Compound	Space group	System	Theory	Mean atomic volume [A^3/atom]
Cs2Na2HgSb2	R-3m	-	PET-OMat-S+D3(BJ) (machine-learned potential)	43.6
PbNa<sub>2</sub>I<sub>4</sub>	Cmmm	biaxial ε<sub>∥</sub> = +2.4%, (001) plane	LDA	36.3